DFT results

According to PBE, ordered Ta₀.₅Nb₂.₅N₅ (#8) (remark: doubtful: it includes the strain energy of another functional's geometry) has a formation energy per atom of -0.9 eV atom⁻¹.
According to PBEsol, a neutral Li interstitial in ScInSiGeO7 (P1) (33-atom cell) has a calculated largest Eg near the Fermi energy of 2.803 eV and a calculated highest occupied to lowest unoccupied eigenvalue gap of 0.000 eV.
At the PBE level, a sheet of HfVSe4 (P2/m) (2 layers) shows a magnetic moment per atom of 0.2 Bohr magnetons per atom.
At the PBE level, a neutral vacant Li site in rhombohedral lithium niobate (#161) (40-atom simulation cell) shows an average nearest-neighbor outward relaxation at the defect site of 0.114 Å and a largest displacement of a host atom of 0.151 Å.